First-principles data

tetragonal TiS2 (I4_1/amd, #141), Sb at the Ti position (Sb_Ti), 1/8 substitution / SCAN+rVV10 / energy of substitution: 4.24 eV
NbVMo2B4 (Amm2), Ga substituting for B (site 1 of 3), 1 in 12 / r2SCAN-L (remark: doubtful: it includes the strain energy of another functional's geometry) / energy of substitution: 2.85 eV
rhombohedral LaYSbTe (R3m, #160), Mn at the Sb position (Mn_Sb), 1/7 substitution / DFT-r2SCAN / energy of substitution: 5.01 eV
rhombohedral Ru3Co5Si8 (R3, #146), Ga at the Co position (Ga_Co) (next to 7 Si), 1/10 substitution / DFT-PBEsol / energy of substitution: 1.89 eV